Mn4PdNi intermetallic (#38) was studied in MACE-MPA-0 (machine-learned potential), where its Hill shear modulus equals 57.15 GPa, its Hill-averaged Young's modulus equals 142.0 GPa, its Poisson's ratio from the Hill-averaged bulk and shear moduli equals 0.242, its longitudinal sound speed in the polycrystalline material equals 4.396 km s⁻¹, its shear sound speed (polycrystalline) equals 2.564 km s⁻¹ and its Debye temperature (elastic) equals 367.3 K.
Within MACE-MPA-0+D3(BJ) (machine-learned potential), Cu2B2SSe3 (Pc) is found to have a Hill shear modulus of 37.38 GPa, a Hill-averaged Young's modulus of 99.97 GPa, a highest Γ-point phonon frequency of the simulation cell of 556.9 1/cm, an energy relative to the C2 ordering with 50% unlike pairs of 3.960 meV per atom, a Poisson's ratio from the Hill-averaged bulk and shear moduli of 0.337 and a longitudinal sound speed in the polycrystalline material of 5.329 km s⁻¹.
Within SevenNet-l3i5 (machine-learned potential), WMoCo8Al2 intermetallic (#156) is found to have a Hill shear modulus of 52.40 GPa, a Hill-averaged Young's modulus of 144.7 GPa, a C11 of 314.5 GPa, a C12 of 146.6 GPa, a C13 of 142.7 GPa and a C33 of 326.8 GPa.
Within PET-OMAD-S (machine-learned potential), HfV3CN2 (#44) is found to have a Hill shear modulus of 120.0 GPa, a Hill-averaged Young's modulus of 307.5 GPa, a Poisson's ratio from the Hill-averaged bulk and shear moduli of 0.281, a longitudinal sound speed in the polycrystalline material of 6.848 km s⁻¹, a shear sound speed (polycrystalline) of 3.780 km s⁻¹ and a Debye temperature (elastic) of 572.9 K.
YInHf2O7 (Imma) was studied in SevenNet-l3i5 (machine-learned potential), where its Hill shear modulus equals 76.54 GPa, its Hill-averaged Young's modulus equals 199.0 GPa, its Poisson's ratio from the Hill-averaged bulk and shear moduli equals 0.300, its longitudinal sound speed in the polycrystalline material equals 5.875 km s⁻¹, its shear sound speed (polycrystalline) equals 3.141 km s⁻¹ and its Debye temperature (elastic) equals 443.2 K.
Ga5N2As2Sb (#8) was studied in PET-MAD-S 1.6 (machine-learned potential), where its Hill shear modulus equals 47.92 GPa, its Hill-averaged Young's modulus equals 121.6 GPa, its Poisson's ratio from the Hill-averaged bulk and shear moduli equals 0.269, its theoretical Vickers hardness (H_v, empirical model) equals 7.237 GPa, its longitudinal sound speed in the polycrystalline material equals 5.087 km s⁻¹ and its shear sound speed (polycrystalline) equals 2.859 km s⁻¹.
Within SevenNet-0 (machine-learned potential), Sc6In2CN (P4/mmm) is found to have a Hill shear modulus of 42.93 GPa, a Hill-averaged Young's modulus of 112.3 GPa, a C11 of 187.6 GPa, a C12 of 55.62 GPa, a C13 of 54.56 GPa and a C33 of 173.9 GPa.
In5C3N (#186) was studied in GGA-PBEsol, where its Hill shear modulus equals 52.62 GPa, its Hill-averaged Young's modulus equals 136.4 GPa, its C11 equals 195.7 GPa, its C12 equals 98.95 GPa, its C13 equals 59.81 GPa and its C33 equals 179.8 GPa.
Within HISS, TiRu3 intermetallic (#221) (remark: doubtful) is found to have a Hill shear modulus of 126.4 GPa, a Poisson's ratio from the Hill-averaged bulk and shear moduli of 0.314, a longitudinal sound speed in the polycrystalline material of 6.600 km s⁻¹, a shear sound speed (polycrystalline) of 3.436 km s⁻¹ and a Debye temperature (elastic) of 479.4 K.
Zr2CoAs2 (zirconium cobalt arsenide) (#194) was studied in SevenNet-l3i5 (machine-learned potential), where its Hill shear modulus equals 53.51 GPa, its Hill-averaged Young's modulus equals 143.7 GPa, its C11 equals 237.6 GPa, its C12 equals 123.5 GPa, its C13 equals 129.2 GPa and its C33 equals 161.2 GPa.
Within Stillinger-Weber (force field), Cd3ZnSe3Te (#6) is found to have a Hill shear modulus of 29.12 GPa, a Hill-averaged Young's modulus of 74.19 GPa, a Poisson's ratio from the Hill-averaged bulk and shear moduli of 0.274, a longitudinal sound speed in the polycrystalline material of 4.048 km s⁻¹, a shear sound speed (polycrystalline) of 2.258 km s⁻¹ and a Debye temperature (elastic) of 246.8 K.
Within SevenNet-l3i5+D3(BJ) (machine-learned potential), In6GaP7 (R3) is found to have a Hill shear modulus of 35.18 GPa, a Hill-averaged Young's modulus of 88.76 GPa, a C11 of 112.3 GPa, a C12 of 39.04 GPa, a C13 of 34.92 GPa and a C33 of 116.1 GPa.
Cu3InO6 (copper indium oxide) (#65) was studied in MACE-MPA-0 (machine-learned potential), where its Hill shear modulus equals 27.55 GPa, its Hill-averaged Young's modulus equals 77.66 GPa, its Poisson's ratio from the Hill-averaged bulk and shear moduli equals 0.410, its longitudinal sound speed in the polycrystalline material equals 5.416 km s⁻¹, its shear sound speed (polycrystalline) equals 2.119 km s⁻¹ and its Debye temperature (elastic) equals 322.9 K.
Within SevenNet-0 (machine-learned potential), AuAgCl5 (C2/m) (remark: doubtful: it relaxed to a cell whose proportions differ from the given one's by over 8%) is found to have a Hill shear modulus of 3.11 GPa, a Hill-averaged Young's modulus of 8.49 GPa, a Poisson's ratio from the Hill-averaged bulk and shear moduli of 0.366, a longitudinal sound speed in the polycrystalline material of 2.015 km s⁻¹, a shear sound speed (polycrystalline) of 0.926 km s⁻¹ and a Debye temperature (elastic) of 98.29 K.
Within PET-OMAD-S (machine-learned potential), CaAg2Ga3 intermetallic (#191) is found to have a Hill shear modulus of 32.98 GPa, a Hill-averaged Young's modulus of 85.25 GPa, a C11 of 108.4 GPa, a C12 of 41.58 GPa, a C13 of 44.01 GPa and a C33 of 146.7 GPa.
Within MACE-MPA-0 (machine-learned potential), Mg4PdHg2 intermetallic (#166) is found to have a Hill shear modulus of 19.40 GPa, a Hill-averaged Young's modulus of 51.17 GPa, a C11 of 80.35 GPa, a C12 of 39.03 GPa, a C13 of 24.43 GPa and a C33 of 87.50 GPa.